near-interfacial H_i defect in a heterostructure of a-Al₂O₃ on bixbyite In₂O₃(001), 2.3 Å into the bixbyite In2O3 from interface 1, bonded to 1 O at charge +1, bonded to 2 In at charge -1 by HISS (remark: one site in one model; a metastable level in HSE06; its depth differs with its charge; the same calculation in HSE06 missed its lab check) => thermodynamic charge transition level ε(0/-1) above the valence-band maximum of bixbyite In₂O₃ 2.12 eV